Compound; Symmetry; System; Method; Remark; Result
RbGeAs; P3m1, #156; -; DFT-r2SCAN; -; "ρ 4.429 g/cm3; average nearest-neighbor distance 2.856 Å; unit-cell parameter a 3.950 Å; c 6.466 Å; average distance from the Rb site to its 6 nearest neighbors 3.493 Å"
Cr2InB2; Cmmm, #65; -; DFT-HSE06; without LO-TO splitting; highest-frequency Γ mode without LO–TO splitting 888 cm-1
BeZnSe2; Pmc21; -; MS1; -; enthalpy of formation -0.77 eV atom⁻¹
Ga3NAs2; P3m1, #156; +1.2% isotropic strain within the (10-10) plane; DFT-PBEsol; without LO-TO splitting; highest-frequency Γ mode without LO–TO splitting 555 cm-1
CdPbAs2; P-4m2; -; PET-OMAD-S (machine-learned potential); without LO-TO splitting; highest-frequency Γ mode without LO–TO splitting 199 cm-1
Cu2Au2SnPbO4; C2, #5; -; DFT-r2SCAN; doubtful; total (electronic + ionic) dielectric constant 17.8
Be2CdSe3; Cc; -; HISS; -; effective mass of electrons 0.37 m_e
TlInS; Cmcm, #63; cell parameters taken from KInS; DFT-r2SCAN; -; theoretical electronic band gap 0.00 eV
LaHfPd2; P4/mmm, #123; -; DFT-r2SCAN; doubtful; mean Fermi velocity ⟨vF⟩ 4.273 10⁵ m/s
CuSeO3; P2_1/m, #11; cell parameters taken from AgSeO3; PBEsol+DMFT; -; "maximum long-time d-shell magnetic moment in the paramagnetic phase 0.939 μB; largest instantaneous d-shell magnetic moment 0.982 μB"
Al2NP; R3m, #160; at a pressure of 7.5 GPa; DFT-HSE06; -; atomic volume 14.1 Å³/atom
Na2Pb2S3; C2/m, #12; uniaxially strained by +0.75% along [001]; PET-OMAD-S (machine-learned potential); -; "E_strain 0.123 meV atom⁻¹; tension-positive uniaxial stress 0.199 GPa"